Computed values

With r²SCAN, we obtain for a two-dimensional crystal of monoclinic ZnTiAs₂S₈ (space group C2, No. 5) (layer count 2) an electron affinity (EA) of 5.54 eV.
Calculations on the (110) surface of rock-salt KCl (t_film = 13.3 Å) with rSCAN yield an electron affinity (EA) of 1.03 eV. Experimentally, KCl (Fm-3m) has an electron affinity of 0.38 eV (single crystal, additively coloured crystal with K colloids, 300-450 C, assuming metal work function 2.2 eV, electronic conductivity temperature dependence).
Calculations on a two-dimensional crystal of orthorhombic SnGePCl (space group Pmn2₁, No. 31) (layer count 2) with HSE06@PBE yield an electron affinity (EA) of 4.38 eV.
With GGA-PBE, we obtain for the (010) surface of marcasite-type RuAs₂ (space group Pnnm, No. 58) (t_film = 15.4 Å) an electron affinity (EA) of 4.77 eV.